According to GGA-PBEsol, Li substituting for Sn in ScSnSe2I (I-4m2) (1 in 5) (remark: doubtful: it includes the strain energy of another functional's geometry) has an energy of substitution of -1.29 eV.